DFT results

[DFT-r2SCAN] Y2Ni15Cu2 [R-3m]: net magnetic moment = 0.36 μB per atom
[r2SCAN+U] Cs2InNpBr6 [Pmmn]: net magnetic moment = 0.40 μB per atom
[DFT-r2SCAN] CrUS3 [Pnma]: net magnetic moment = 1.20 μB per atom
[DFT-r2SCAN] Cs3LiIrO4 [C2/c]: net magnetic moment = 0.00 μB per atom
[r2SCAN+U+rVV10] Cu2HgBr6 [C2/c]: net magnetic moment = 0.00 μB per atom
[DFT-r2SCAN] Mg2CoGa [P63/mmc]: net magnetic moment = 0.00 μB per atom
[DFT-r2SCAN] Sr6MgSi2 [Immm]: net magnetic moment = 0.03 μB per atom
[r2SCAN+rVV10] Gd5CoSb2 [Pnma]: net magnetic moment = 4.85 μB per atom
[r2SCAN+U] RaNi3V2O8(OH)2 [R-3m]: net magnetic moment = 0.00 μB per atom
[DFT-r2SCAN] Sc3Ti [P63/mmc]: net magnetic moment = 0.00 μB per atom
[r2SCAN+rVV10] C26H32Cl2MnN4O2 [P-1]: net magnetic moment = 0.07 μB per atom
[r2SCAN+U] NaTlNiF6 [P-31c]: net magnetic moment = 0.22 μB per atom
[DFT-r2SCAN] KGdBeS3 [Cmcm]: net magnetic moment = 0.00 μB per atom
[DFT-r2SCAN] TiAu4 [Immm]: net magnetic moment = 0.16 μB per atom
[DFT-r2SCAN] Sr2Rh4SnSb3 [P-4m2]: net magnetic moment = 0.06 μB per atom
[DFT-r2SCAN] Ti2Mn2CoRhGe2 [P-4m2]: net magnetic moment = 0.00 μB per atom